DFT results

Calculations on Y$_2$AlN$_3$ (R3) with PBE0@PBE yield a calculated energy gap of 4.30 eV.

With SevenNet-0 (machine-learned potential), we obtain for V$_\text{O}$[0] (site 4 of 6) in HfZr$_3$O$_8$ (Amm2) (vs. pure elements, 24 atoms/cell) an energy of formation of 6.00 eV.

Experiment gives InN (P63mc) an electron affinity of 5.8 eV. Calculations on the (11-20) surface of wurtzite InN (P63mc) (8.8 Å film) with hybrid DFT (HSE06) yield a CBM depth below vacuum of 4.74 eV.

Calculations on F$_\text{N}$ (next to 4 Hf, 1 Nb and 1 Zr) in Hf$_2$ZrNbN$_4$ (Cmmm) (on 1 of 16 sublattice sites) with DFT (PBEsol) yield a unit-cell parameter a of 6.348 angstrom, a unit cell dimension b of 9.009 angstrom, a c-axis length of 3.186 angstrom, a mean dopant–neighbour distance over the 6 closest atoms of 2.414 angstrom and a change in average atomic volume of 1.129 %.